DFT results

Formula, Symmetry, Case, Method, Remark, Result
rock-salt hafnium nitride, Fm-3m, "rhodium on the hafnium site, 1 of 16 replaced", r²SCAN, -, density of states within about 0.4 eV of the Fermi level 0.298 states/eV per atom; spin polarisation near the Fermi level -1.21 %; net spin moment of the cell 2.197 μB; largest spin moment on one atom 1.451 μB
ordered In₀.₂Ga₀.₈As₀.₂Sb₀.₈, R3m, "neutral arsenic-on-antimony antisite defect (site 4 of 4), 30-atom supercell", r2SCAN+SOC, -, density of states within about 0.4 eV of the Fermi level 0.041 states/eV per atom
Co₃HfZr₂, P-3m1, "manganese on the zirconium site (site 1 of 3), 1 of 12 replaced", r²SCAN, -, density of states within about 0.4 eV of the Fermi level 0.492 states/eV per atom; spin polarisation near the Fermi level 58.22 %; net spin moment of the cell 20.58 μB; largest spin moment on one atom 3.906 μB
B₂FeOs₂Zr, Cmmm, -, r²SCAN, -, density of states within about 0.4 eV of the Fermi level 0.471 states/eV per atom; spin polarisation near the Fermi level -20.46 %; largest spin moment on one atom 2.195 μB
InPt₃, C2/m, -, r2SCAN+SOC, -, density of states within about 0.4 eV of the Fermi level 0.577 states/eV per atom
GaHfSb₂Zr₅, Amm2, -, r²SCAN, -, density of states within about 0.4 eV of the Fermi level 0.407 states/eV per atom
BCoCr, Fmmm, "neutral vacant chromium site, 36-atom supercell", PBEsol, -, density of states within about 0.4 eV of the Fermi level 0.980 states/eV per atom; spin polarisation near the Fermi level 0.26 %; net spin moment of the cell 8.779 μB; largest spin moment on one atom 0.696 μB
ordered Y₃Ag₂Al₀.₅Ga₀.₅, I4/mmm, -, r²SCAN, -, density of states within about 0.4 eV of the Fermi level 0.630 states/eV per atom; energy of mixing from Y3Ag2Al and Y3Ag2Ga in the P4/mmm structure 3.346 meV/atom
AgLaMg, P-62m, -, HSE06, -, density of states within about 0.4 eV of the Fermi level 0.767 states/eV per atom
Cu₄InPd₇, P-1, -, HLE17, -, density of states within about 0.4 eV of the Fermi level 0.288 states/eV per atom
Ca₂Co₄Ga₅Ge, Cm, pair in the middle configuration, r2SCAN+rVV10, -, density of states within about 0.4 eV of the Fermi level 0.592 states/eV per atom; interaction energy of the pair (negative for attraction) -0.173 eV
ordered W₀.₅Mo₀.₅Si₂C₃, P3m1, "neutral vacant carbon site (site 5 of 6), 48-atom supercell", PBEsol, -, density of states within about 0.4 eV of the Fermi level 0.349 states/eV per atom
tetragonal IrV, -, -, HSE03, doubtful: the cell's symmetry or starting geometry may have kept it from a lower structure, density of states within about 0.4 eV of the Fermi level 0.836 states/eV per atom
Sb₄Sc₅Se, Immm, "neutral selenium-on-antimony antisite defect (site 1 of 2), 30-atom supercell", LDA, -, density of states within about 0.4 eV of the Fermi level 0.377 states/eV per atom
Be₁₇Ta₂, R-3m, "neutral vacant beryllium site (10-fold site), 38-atom supercell", PBEsol, -, density of states within about 0.4 eV of the Fermi level 0.192 states/eV per atom
Y2PdCu3Ga4, P-4m2, -, r2SCAN-L, -, density of states within about 0.4 eV of the Fermi level 0.486 states/eV per atom